Compound & Symmetry & System & Functional & Remark & E$_{f}$ [eV atom⁻¹] & expt. \\
\hline
IrGaV$_{6}$ & Pm-3, #200 & superlattice with a 1 + 1 repeat & MACE-MPA-0 (machine-learned potential) & - & -0.35 & - \\
GaAgCuRuSc$_{4}$ & R-3m, #166 & superlattice with a 2 + 2 repeat & DFT (r2SCAN) & - & -0.50 & - \\
TiMoS2Te2 & P3m1 & - & rVV10 & - & -0.72 & - \\
InKAs & C2/m, #12 & - & DFT (LDA) & doubtful: it includes the strain energy of another functional's geometry & -0.48 & - \\
Au$_{2}$TaMg & P4/mmm, #123 & - & DFT-PBEsol & - & -0.30 & - \\
V$_{2}$KCsN$_{4}$ & F-43m, #216 & - & SevenNet-0 (machine-learned potential) & - & -0.80 & - \\
LiNaB$_{2}$C$_{2}$ & P-6m2, #187 & superlattice with a 2 + 2 repeat & DFT-PBEsol & - & -0.21 & - \\
CdAgNaSeS & P3m1, #156 & superlattice with a 2 + 2 repeat & PET-OMAD-S (machine-learned potential) & - & -0.58 & - \\
RuMoSi & Pnma, #62 & - & SOGGA & doubtful: it includes the strain energy of another functional's geometry & -0.47 & - \\
Ir$_{6}$TiZr & Fm-3m, #225 & superlattice with a 1 + 1 repeat & revTPSS & doubtful: it includes the strain energy of another functional's geometry & -0.71 & - \\
Cd$_{2}$Au$_{2}$ScY & P4/mmm, #123 & superlattice with a 1 + 1 repeat & LAK & doubtful: it includes the strain energy of another functional's geometry & -0.49 & - \\
HfZrCSe & P-6m2 & - & hybrid DFT (HSE06) & - & -1.36 & - \\
MoSi2-type ZnTi$_{2}$ & - & - & SCAN & doubtful: it includes the strain energy of another functional's geometry & -0.23 & - \\
ZnMgSe$_{2}$ & P-42$_{1}$m, #113 & superlattice with a 2 + 2 repeat & MACE-MPA-0+D3(BJ) (machine-learned potential) & - & -0.91 & - \\
ε-SnCu$_{3}$ & Pmmn, #59 & - & BEEF-vdW & doubtful: it includes the strain energy of another functional's geometry & 0.03 & formation enthalpy = -32.8 kJ/mol, or -0.085 eV/atom (orthorhombic Cu3Ti type) \\
Ni$_{6}$SiGe & Fm-3m, #225 & superlattice with a 1 + 1 repeat & RPA@r²SCAN & - & -0.30 & - \\